When a sheet of GeBi2STe3 is calculated with HSE06@PBE, the theoretical minimum direct band gap is 0.879 eV.
When a sheet of Ga4SeS3 (-0.8% uniaxial strain in its plane, at right angles to a shortest lattice vector) is calculated with r²SCAN, the length of lattice vector a is 3.652 Å, the unit-cell edge length b is 6.254 Å, the mean nearest-neighbour distance is 2.347 Å, the distance between the outermost atomic planes is 4.712 Å, the shortest S–neighbor distance in the first coordination shell is 2.320 Å and the longest S bond length in the first coordination shell is 2.349 Å.